{"compound": "HfZrPdAu", "space_group": "P4mm", "method": "DFT (r2SCAN)", "permittivity at 633 nm (ε1)": 3.7, "permittivity at 633 nm (ε2)": 14}
{"compound": "AuInP2", "space_group": "C2/m", "method": "DFT (r2SCAN)", "permittivity at 633 nm (ε1)": 0.20, "permittivity at 633 nm (ε2)": 21}
{"compound": "Hf2PtAs", "space_group": "P21/m", "method": "DFT (r2SCAN)", "permittivity at 633 nm (ε1)": 6.4, "permittivity at 633 nm (ε2)": 13}
{"compound": "Ta3Nb4Sn", "space_group": "P4/mmm", "method": "DFT (r2SCAN)", "permittivity at 633 nm (ε1)": -4.1, "permittivity at 633 nm (ε2)": 20}